Calculated properties

dielectric-dependent range-separated hybrid r2SCAN predicts that Sn substituting for S in freestanding pentagonal-structured monolayer PdS2 has a preferred charge state when the Fermi level lies at the middle of the band gap of 0.00 e, a highest stable charge state of 1 e and a lowest stable charge state of -1 e.
PW6B95-D3(BJ)//ωB97X-D3(BJ) predicts that the gas-phase protolysis Pt(CH3)3Cp + HCOOH → Pt(HCOO)(CH3)2Cp + CH4 (remark: the same calculation in ωB97M-V missed its lab check on activation energies) has a ΔH‡(298 K) relative to separated reactants on the singlet surface of 127.9 kJ mol⁻¹.